Computed values

With r2SCANh, we obtain for In15K15MgO32Sn (Cm, no. 8) a calculated VBM–CBM gap of 3.1 eV.

Calculations on Ba3IrO9RuZn (P-3m1, no. 164) with DFT-HSE06 yield a calculated VBM–CBM gap of 1.3 eV.

With DFT-HSE06, we obtain for K2Ba5F12 (R-3m) a calculated VBM–CBM gap of 7.4 eV.

With DFT-r2SCAN, we obtain for AlCuLu2 (P4/mmm, no. 123) a calculated VBM–CBM gap of 0.0 eV.

With DFT-r2SCAN, we obtain for HfN12W7 (P-31m, no. 162) a calculated VBM–CBM gap of 0.0 eV.

Measurements on ZnO (P63mc) find a band gap of 3.2 eV (300 K). With DFT-HSE06, we obtain for h-BN-type zinc monoxide a calculated VBM–CBM gap of 2.7 eV.

With DFT-HSE06, we obtain for Al2GeMgO6 (R3, no. 146) a calculated VBM–CBM gap of 6.1 eV.

Calculations on IO5V (Pc, no. 7) with DFT-HSE06 yield a calculated VBM–CBM gap of 3.5 eV.

Calculations on Ca2CuGa3P4 (R3m, no. 160) with DD-r2SCANH with spin-orbit coupling yield a calculated VBM–CBM gap of 0.7 eV.

With DFT-HSE06, we obtain for MgO2V (P2/m, no. 10) a calculated VBM–CBM gap of 3.1 eV.

Calculations on MgZnS2 (Pna21) with DFT-HSE06 yield a calculated VBM–CBM gap of 4.0 eV.

Calculations on MoO6TiZn (Pbcn, no. 60) with DFT-HSE06 yield a calculated VBM–CBM gap of 3.9 eV.